First-principles data

[r2SCAN meta-GGA] amorphous oxide of In and Zn in the atomic ratio 5:1, In atom (bonded to 4 O; 2.84 Å from the defect) at an O vacancy (charge +2; the missing O was bonded to 4 In; nearest metals In at 2.3 Å, In at 2.7 Å, In at 2.7 Å, In at 2.8 Å and In at 3.4 Å) (remark: such values missed their lab check, which had only other elements; a learned potential made the glass): ¹¹⁵In nuclear quadrupole coupling constant (C_Q) = 239 MHz, η (EFG) = 0.82